Simulation summary

According to r²SCAN, cubic Gd3Al in Pm-3m, cubic has a minimum anti-site pair energy of 1.60 eV. At the r²SCAN level, monoclinic Ba2Cu3VS6 in C2/c, monoclinic shows a minimum anti-site pair energy of 0.55 eV. According to r²SCAN, rhombohedral Zr3Co8Al in R3m, rhombohedral has a minimum anti-site pair energy of -0.09 eV. At the r²SCAN level, Hf3Te in I-4 shows a minimum anti-site pair energy of 2.12 eV.